Computed values

When an intermediate of the gas-phase protolysis Ir(hfac)(CO)2 + N2H4 → Ir(NH2NH)(CO)2 + Hhfac (singlet, whose only reacting bonds are the old H-N and the new Ir-N; Hhfac: hexafluoroacetylacetone (enol), hfac: hexafluoroacetylacetonate) is calculated with ωB97X-D3(BJ), the H-O distance (bond that the reaction forms) is 1.54 Å and the H-O Mayer bond order (bond that the reaction forms) is 0.21.